DFT results

* Mn$_{2}$Zn$_{6}$Al [Fmmm]: DFT (r2SCAN) mean Bader charge (Mn) 0.21 e, mean Bader charge (Zn) -0.21 e, mean Bader charge (Al) 0.81 e
* Ag7Se2S2 [Cm]: DFT (r2SCAN) mean Bader charge (Ag) 0.34 e, mean Bader charge (Se) -0.50 e, mean Bader charge (S) -0.70 e
* ZrTi2Ni3PdAs4 [Pm]: DFT (r2SCAN) mean Bader charge (Zr) 1.68 e, mean Bader charge (Ti) 1.43 e, mean Bader charge (Ni) -0.15 e, mean Bader charge (Pd) -0.46 e, mean Bader charge (As) -0.90 e
* SrScPt2Cu [I-4m2]: DFT (r2SCAN) mean Bader charge (Sr) 1.39 e, mean Bader charge (Sc) 1.61 e, mean Bader charge (Pt) -1.42 e, mean Bader charge (Cu) -0.16 e
* K$_{5}$Pa$_{3}$Te$_{8}$ [R$\bar{3}$m]: r2SCAN+rVV10 mean Bader charge (K) 0.79 e, mean Bader charge (Pa) 1.89 e, mean Bader charge (Te) -1.20 e
* Ba$_{2}$Pt$_{6}$InGe [C2/m]: DFT (r2SCAN) mean Bader charge (Ba) 1.38 e, mean Bader charge (Pt) -0.66 e, mean Bader charge (In) 0.65 e, mean Bader charge (Ge) 0.54 e
* KGeAsTe$_{3}$ [P2$_{1}$/m]: r2SCAN+rVV10 mean Bader charge (K) 0.79 e, mean Bader charge (Ge) 0.28 e, mean Bader charge (As) 0.31 e, mean Bader charge (Te) -0.46 e
* Sr$_{2}$Pd$_{3}$AgIn$_{4}$ [P$\bar{4}$m2]: DFT (r2SCAN) mean Bader charge (Sr) 1.43 e, mean Bader charge (Pd) -1.00 e, mean Bader charge (Ag) -0.59 e, mean Bader charge (In) 0.18 e